originally bare (10-10) face of wurtzite-type ZnO after uptake of 6.0 HCl molecules per square nanometer, removal of one surface atom as H2O(g), surface area of 1.34 nm² per cell
functional: RPBE//r2SCAN+rVV10
remark: not checked against measurements; an upper bound
E_removal (easiest site found, any ligands from the surface): 0.66 eV

bare Cu(111) following bromine adsorption, 6.1 × 10¹⁴ cm⁻² Br added, removal of one surface atom as CuBr2(g), surface area of 0.66 nm² per cell
functional: rev-vdW-DF2//r2SCAN+rVV10
remark: not checked against measurements; an upper bound
E_removal (easiest site found, any ligands from the surface): 4.55 eV

initially clean Si(100)-p(2×2) with buckled dimers after adsorption of 8.5 Br atoms per nm², removal of one surface atom as SiBr4(g), surface area of 1.18 nm² per cell
functional: rev-vdW-DF2//r2SCAN+rVV10
remark: not checked against measurements; a rebuilt layer, which a real surface needn't reach; an upper bound
E_removal (easiest site found, any ligands from the surface): 2.10 eV

4H-SiC(0001), with one H on each top Si atom, after adsorbing 12.2 O per nm², removal of one surface atom as SiO(g), 0.98 nm² cell
functional: RPBE//r2SCAN+rVV10
remark: not checked against measurements; a rebuilt layer, which a real surface needn't reach; an upper bound; on the hexagonally stacked one of this polytype's two terraces
E_removal (easiest site found, any ligands from the surface): 9.70 eV

(-111) surface of monoclinic ZrO2, bare at first, then loaded with 6.8 HBr per nm², removal of one surface atom as H2O(g), surface area of 1.33 nm² per cell
functional: r2SCAN+rVV10
remark: not checked against measurements; a rebuilt layer, which a real surface needn't reach; an upper bound
E_removal (easiest site found, any ligands from the surface): 1.11 eV

HCl-treated amorphous Al2O3 (bare before treatment, 9.9 HCl/nm² adsorbed), removal of one surface atom as H2O(g), surface area of 1.11 nm² per cell
functional: r2SCAN+rVV10
remark: not checked against measurements; a rebuilt layer, which a real surface needn't reach; an upper bound; one patch of a glass that a learned potential made
E_removal (easiest site found, any ligands from the surface): 1.19 eV

Si0.5Ge0.5(100)(2×1) with one H per dimer atom, after H-to-Cl exchange of 4.9 H/nm², removal of one surface atom as SiCl(g), surface area of 1.23 nm² per cell
functional: RPBE//r2SCAN+rVV10
remark: not checked against measurements; an upper bound; one random arrangement of the alloy
E_removal (easiest site found, any ligands from the surface): 4.30 eV

AlN(10-10), with one F on each top Al and one H on each top N, after replacing 4.3 N per nm² by 3 F each, removal of one surface atom as AlF3(g), surface area of 0.93 nm² per cell
functional: rev-vdW-DF2//r2SCAN+rVV10
remark: not checked against measurements; a rebuilt layer, which a real surface needn't reach; an upper bound
E_removal (easiest site found, any ligands from the surface): 2.59 eV

F-capped α-cristobalite SiO2 (101) facet (4.9 F per nm² before adsorption) loaded with 1.2 adsorbed HF per nm², removal of one surface atom as SiF4(g), surface area of 1.63 nm² per cell
functional: HSE06//r2SCAN+rVV10
remark: not checked against measurements; a rebuilt layer, which a real surface needn't reach; an upper bound
E_removal (easiest site found, any ligands from the surface): 2.18 eV

rearranged model of OH-containing a-InGaZnO4 with HF adsorbed at an areal density of 3.4 nm⁻², removal of one surface atom as InF3(g), surface area of 1.16 nm² per cell
functional: HSE06//r2SCAN+rVV10
remark: not checked against measurements; a rebuilt layer, which a real surface needn't reach; an upper bound; one patch of a glass that a learned potential made
E_removal (easiest site found, any ligands from the surface): 3.73 eV

HCl-treated amorphous HfO2 (bare before treatment, 15.1 HCl/nm² adsorbed), removal of one surface atom as HfCl4(g), surface area of 1.20 nm² per cell
functional: HSE06//r2SCAN+rVV10
remark: not checked against measurements; a rebuilt layer, which a real surface needn't reach; an upper bound; one patch of a glass that a learned potential made
E_removal (easiest site found, any ligands from the surface): 0.60 eV

initially clean rutile TiO2(110) with 5.2 adsorbed HF molecules per nm², removal of one surface atom as TiF4(g), surface area of 1.15 nm² per cell
functional: RPBE//r2SCAN+rVV10
remark: not checked against measurements; a rebuilt layer, which a real surface needn't reach; an upper bound; sensitive to the slab's thickness
E_removal (easiest site found, any ligands from the surface): 2.19 eV

initially unpassivated RuAl(110) with oxygen adsorbed to an areal density of 1.0 atoms/nm², removal of one surface atom as Ru(g), surface area of 1.00 nm² per cell
functional: r2SCAN+rVV10
remark: not checked against measurements; an upper bound; r2SCAN+rVV10's magnetism here may be an artefact
E_removal (easiest site found, any ligands from the surface): 7.56 eV

surface-fluorinated rutile-type SnO2(110) with initial F densities of 4.7 nm⁻² (terminal) and 4.7 nm⁻² (bridging), after HF adsorption to 1.6 nm⁻², removal of one surface atom as SnF4(g), surface area of 1.29 nm² per cell
functional: rev-vdW-DF2//r2SCAN+rVV10
remark: not checked against measurements; an upper bound; sensitive to the slab's thickness
E_removal (easiest site found, any ligands from the surface): 3.23 eV

Ir(111), with a quarter layer of O in fcc hollows (2×2), after adsorbing 7.9 Cl per nm², removal of one surface atom as IrCl3(g), surface area of 1.02 nm² per cell
functional: rev-vdW-DF2//r2SCAN+rVV10
remark: not checked against measurements; an upper bound
E_removal (easiest site found, any ligands from the surface): 3.67 eV

otherwise bare In2O3(111) slab in the bixbyite structure carrying 10.1 adsorbed HF per nm², removal of one surface atom as InF3(g), surface area of 1.78 nm² per cell
functional: HSE06//r2SCAN+rVV10
remark: not checked against measurements; a rebuilt layer, which a real surface needn't reach; an upper bound
E_removal (easiest site found, any ligands from the surface): 3.01 eV

initially bare W(110), after adsorbing 10.6 O per nm², removal of one surface atom as W(g), 0.85 nm² cell
functional: r2SCAN+rVV10
remark: not checked against measurements; an upper bound
E_removal (easiest site found, any ligands from the surface): 10.45 eV

bare Al(110) following bromine adsorption, 6.7 × 10¹⁴ cm⁻² Br added, removal of one surface atom as AlBr(g), surface area of 0.90 nm² per cell
functional: r2SCAN+rVV10
remark: not checked against measurements; an upper bound
E_removal (easiest site found, any ligands from the surface): 2.65 eV

initially bare β-Si3N4(10-10), after replacing 2.3 N per nm² by 3 F each, removal of one surface atom as SiF4(g), 1.32 nm² cell
functional: HSE06//r2SCAN+rVV10
remark: not checked against measurements; a rebuilt layer, which a real surface needn't reach; an upper bound
E_removal (easiest site found, any ligands from the surface): 9.15 eV

MgO(111) (hydroxylated, initial bridging OH: 13.1 nm⁻², HF adsorbed: 8.7 nm⁻²), removal of one surface atom as MgF2(g), surface area of 0.92 nm² per cell
functional: HSE06//r2SCAN+rVV10
remark: not checked against measurements; a rebuilt layer, which a real surface needn't reach; an upper bound
E_removal (easiest site found, any ligands from the surface): 6.56 eV

otherwise bare NiSi(010) slab (Pnma, with b the smallest lattice parameter) carrying 3.5 I adatoms per nm², removal of one surface atom as Ni(g), surface area of 1.13 nm² per cell
functional: RPBE//r2SCAN+rVV10
remark: not checked against measurements; a rebuilt layer, which a real surface needn't reach; an upper bound; the starting surface has a lower form
E_removal (easiest site found, any ligands from the surface): 5.01 eV

initially bare bixbyite Y2O3(111), after replacing 1.5 O per nm² by 2 Cl each, removal of one surface atom as YCl3(g), 1.94 nm² cell
functional: HSE06//r2SCAN+rVV10
remark: not checked against measurements; an upper bound
E_removal (easiest site found, any ligands from the surface): 7.35 eV

bare Pt(111) following hydrogen adsorption, 22.5 × 10¹⁴ cm⁻² H added, removal of one surface atom as PtH3(g), surface area of 0.80 nm² per cell
functional: rev-vdW-DF2//r2SCAN+rVV10
remark: not checked against measurements; a rebuilt layer, which a real surface needn't reach; an upper bound
E_removal (easiest site found, any ligands from the surface): 3.66 eV

originally adsorbate-free Ge(100) with buckled dimer rows in p(2×2) order, with 4.7 HCl nm⁻² added by adsorption, removal of one surface atom as GeCl2(g), surface area of 1.28 nm² per cell
functional: r2SCAN+rVV10
remark: not checked against measurements; a rebuilt layer, which a real surface needn't reach; an upper bound
E_removal (easiest site found, any ligands from the surface): 2.49 eV